Calculated properties

GW (G₀W₀@PBE) predicts that ordered Cd₀.₅Zn₀.₅S in P4̄m2 (under biaxial strain of +1.6% in the (110) plane) has a theoretical bandgap of 2.3 eV.